Calculated properties

r²SCAN run on lutetium niobate (Cmc21) finished: orientationally averaged effective hole mass (harmonic average) = 1.889 m₀
PBEsol run on NaY2AgSe4 (P2/m) (remark: doubtful) finished: orientationally averaged effective hole mass (harmonic average) = 0.347 m₀
r²SCAN+D4 run on Ba3ZnO4 (R-3c) finished: orientationally averaged effective hole mass (harmonic average) = 1.078 m₀
PBEsol run on MgCdSeTe (R3m) finished: orientationally averaged effective hole mass (harmonic average) = 0.244 m₀, G_VRH = 13.89 GPa, Hill Young's modulus E_H = 37.57 GPa, C11 = 67.23 GPa, C12 = 34.26 GPa
mBEEF run on Cu2AlBSe4 (I-4) finished: orientationally averaged effective hole mass (harmonic average) = 0.585 m₀
BEEF-vdW run on BeMgSi2As4 (I-42m) finished: orientationally averaged effective hole mass (harmonic average) = 0.191 m₀, G_VRH = 40.09 GPa, Hill Young's modulus E_H = 99.93 GPa, C11 = 103.1 GPa, C12 = 46.89 GPa
r²SCAN run on In2Al3Sb5 (I-4m2) finished: orientationally averaged effective hole mass (harmonic average) = 0.146 m₀, G_VRH = 27.98 GPa, Hill Young's modulus E_H = 70.94 GPa, C11 = 93.96 GPa, C12 = 21.15 GPa
r²SCAN run on Cd2Ge2P3Sb (C2) finished: orientationally averaged effective hole mass (harmonic average) = 0.129 m₀
LDA run on In2Ga2SSe3 (Pm) finished: orientationally averaged effective hole mass (harmonic average) = 0.167 m₀
mTASK run on CsK2H6N3 (Cm) (remark: doubtful) finished: orientationally averaged effective hole mass (harmonic average) = 3.922 m₀
PBEsol run on YAlN2 (C2/m) finished: orientationally averaged effective hole mass (harmonic average) = 0.956 m₀, G_VRH = 59.91 GPa, Hill Young's modulus E_H = 155.7 GPa, Hill-averaged Poisson ratio = 0.299, longitudinal sound velocity v_l (polycrystalline) = 6.941 km/s
PBEsol run on In2Al2S2TeSe (Pm) finished: orientationally averaged effective hole mass (harmonic average) = 0.461 m₀, G_VRH = 19.06 GPa, Hill Young's modulus E_H = 46.24 GPa, maximum zone-centre vibrational frequency of the computational cell = 431.1 cm-1, Hill-averaged Poisson ratio = 0.213, longitudinal sound velocity v_l (polycrystalline) = 3.298 km/s